Calculated properties

formula; space group; functional; result
Mg₂Cu₂Ga; Immm, no. 71; DFT (r2SCAN); "interband part of Im ε(ω) at a photon energy of 3 eV 15; interband part of Im ε(ω) at a photon energy of 5 eV 3.8"
MnCoPt2; P4/mmm; DFT (r2SCAN); worst-axis ρ_0λ 14.0 ×10⁻¹⁶ Ω m²